Calculated properties

We ran r²SCAN on an O atom (bonded to 3 In and 1 Zn; 4.00 Å from the defect) at an O vacancy holding one H (charge -1; as H on metal; the missing O was bonded to 1 In, 1 Ga and 1 Zn; nearest metals Ga at 1.4 Å, In at 1.7 Å, Zn at 2.2 Å, Zn at 3.3 Å and In at 3.5 Å) in glassy InGaZnO4 (remark: such values missed their lab check; a learned potential made the glass; metals trap two of the electrons, and in HSE06 such forms are almost never as stable as charge +1) and found that its ¹⁷O C_Q is 2.31 MHz and its EFG asymmetry parameter η is 0.29.
When an O atom (bonded to 2 In, 1 Ga and 1 Zn at 1.85 to 2.31 Å) in amorphous multicomponent oxide with In, Ga and Zn cations in a mole ratio of 1:1:2 (quenched sample no. 1, free of defects) is calculated with HSE06 on r2SCAN geometries (remark: such values missed their lab check; a learned potential made the glass), the ¹⁷O C_Q is -2.98 MHz.
When an O atom (bonded to 2 In, 1 Ga and 1 Zn; 3.85 Å from the defect) at interstitial H (charge -1; as H on metal; nearest metals In at 1.8 Å, Ga at 2.4 Å, In at 2.6 Å, In at 3.2 Å and Zn at 3.4 Å) in amorphous multicomponent oxide with In, Ga and Zn cations in a mole ratio of 2:1:1 is calculated with LAK on r2SCAN geometries (remark: such values missed their lab check; a learned potential made the glass; usually not the lowest form at this charge; includes a lasting rearrangement of the glass), the ¹⁷O C_Q is 1.82 MHz.
When an O atom (bonded to 3 Ga at 1.85 to 2.08 Å) in amorphous In-Ga-O with In:Ga = 1:1 (quenched sample no. 1, free of defects) is calculated with HSE06 on r2SCAN geometries (remark: such values missed their lab check; a learned potential made the glass), the ¹⁷O C_Q is 5.63 MHz.
We ran r²SCAN on an O atom (bonded to 1 In and 3 Zn; 3.05 Å from the defect) at an O vacancy holding two H (charge 0; as two H on metals; the missing O was bonded to 1 In and 2 Zn; nearest metals Zn at 2.2 Å, In at 2.2 Å, Zn at 2.4 Å, In at 2.9 Å and Zn at 3.2 Å) in amorphous In-Ga-Zn oxide (In:Ga:Zn = 2:1:3) (remark: such values missed their lab check; a learned potential made the glass; the sign means little, as η is near 1) and found that its ¹⁷O C_Q is -1.60 MHz and its EFG asymmetry parameter η is 0.99.